[r2SCAN+rVV10] glassy As-Se-Ge (36 at.% Se and 20 at.% Ge, balance As) (remark: a learned potential made the glass): mass density = 4.49 g cm⁻³